DFT results

Al-site S at the commensurate RuAl(110)/3C-SiC(111) heterointerface, Si-terminated on the SiC side (Γ = 1/1.64 atoms/nm², 13:20 interface supercell, twisted by 16.1°, SiC lattice strained 0.8% and -1.3%) was studied in r²SCAN (remark: this method missed its lab check; an idealized interface, with no sites tried inside the SiC; the host has moments that may be an artifact; includes a transfer of charge that parted faces wouldn't have), where its Rice-Wang change in work of separation per solute atom, solute on the SiC fracture surface (negative if embrittling) equals 0.35 eV and its W_sep(segregated) − W_sep(clean) per unit area, solute on the SiC fracture surface equals 0.03 J m-2.
Within PBEsol + Boltzmann transport with a constant mean free path, cubic Pt3In7 (Im-3m, No. 229) (geometry optimized at the r²SCAN level) (remark: not checked against measurements) is found to have a [ρ(B) − ρ(0)]/ρ(0) (orbital, B ⊥ J, mean of three axes, Bλ = 100 T nm) of 4.3 %, a [ρ(B) − ρ(0)]/ρ(0) (orbital, B ⊥ J, mean of three axes, Bλ = 1000 T nm) of 70 %, an ordinary (orbital) longitudinal magnetoresistance averaged over three axes at a field–mean-free-path product of 100 T nm of 2.8 % and an ordinary (orbital) longitudinal magnetoresistance averaged over three axes at a field–mean-free-path product of 1000 T nm of 38 %.